Calculated properties

Crystal & Space group & Functional & G_Hill [GPa] & Modulus of elasticity (Hill average) [GPa] & Highest zone-center phonon frequency of the computed cell [cm-1] & Poisson's ratio (Voigt–Reuss–Hill average) & v_L (polycrystal) [km/s] & Transverse acoustic velocity v_T in polycrystalline form [km/s] \\
\hline
Mg2 S4 Se1 Te1 Zn4 & No. 8 & MACE-MPA-0 (machine-learned potential) & 19.23 & 51.45 & 328.2 & 0.338 & 4.528 & 2.241 \\